{"formula": "In6PAs3Sb2", "sg": "P3m1, no. 156", "case": "substitutional Cd on the In site (Cd_{In}) (site 1 of 6), sublattice concentration 1/18", "xc": "PBE+D3(BJ)", "remark": "doubtful", "net magnetic moment of the simulation cell (spin only) [μB]": 0.000, "largest local spin magnetic moment μ_spin [μB]": 0.000}
{"formula": "LaSiGeTaO8", "sg": "I-4m2", "case": "(100) surface, 10.4 Å film", "xc": "HSE06@PBE", "calculated Eg [eV]": 4.4}
{"formula": "NbW2S6", "sg": "Cm, no. 8", "xc": "optB86b-vdW", "remark": "doubtful: it includes the strain energy of another functional's geometry", "formation energy [eV/atom]": -1.1}
{"formula": "AlN", "sg": "Fm-3m", "case": "(001) surface, 10.1 Å film", "xc": "DFT (LDA)", "valence band maximum below the vacuum level [eV]": 5.0, "experiment": "AlN (P63mc): ionisation energy = 9.5 eV (air-exposed epitaxial film, unchanged after sputter and anneal, synchrotron ARUPS)"}
{"formula": "La2SO6", "sg": "C2/c, no. 15", "xc": "HSE06@PBE", "calculated Eg [eV]": 7.6, "experiment": "band gap = 5.3 eV (monoclinic)"}
{"formula": "zinc-blende AlP", "sg": "F-43m", "case": "(110) surface, 3.9 Å film", "xc": "r²SCAN0", "electron affinity χ [eV]": 3.2}
{"formula": "Si5C4Ge", "sg": "Cm, no. 8", "xc": "DFT (LDA)", "density of states within about 0.4 eV of the Fermi energy [states/eV per atom]": 0.099}
{"formula": "w-BN", "sg": "P63mc", "case": "neutral B vacancy, 48-atom cell", "xc": "DFT (LDA)", "net magnetic moment of the simulation cell (spin only) [μB]": 3, "largest local spin magnetic moment μ_spin [μB]": 0.554}
{"formula": "ZrTi3Si4", "sg": "Pm, no. 6", "case": "neutral Zr-on-Ti antisite defect (Zr_{Ti}) (site 2 of 3), 32 atoms per supercell", "xc": "DFT (PBEsol)", "average outward movement of the atoms coordinating the defect site [Å]": 0.053, "maximum atomic displacement in the host lattice [Å]": 0.074}
{"formula": "quartz-type GeO2", "case": "(0001)-oriented surface, 5.8 Å thick film", "xc": "DFT (LDA)", "electron affinity χ [eV]": 6.3}
{"formula": "CsKPtCl3Br3", "sg": "R3m", "case": "Na substituting for K, 1 in 4", "xc": "HSE06@PBE", "calculated max. energy gap near EF [eV]": 2.693, "calculated energy gap between occupied and unoccupied states [eV]": 2.693}
{"formula": "fcc Ti", "case": "(110)-oriented surface, 8.6 Å thick film", "xc": "MEAM (force field)", "surface formation energy [J m⁻²]": 2.3, "experiment": "Ti (phase not stated): mean surface energy = 1.69 J/m² (solid-vapor, at the melting point)"}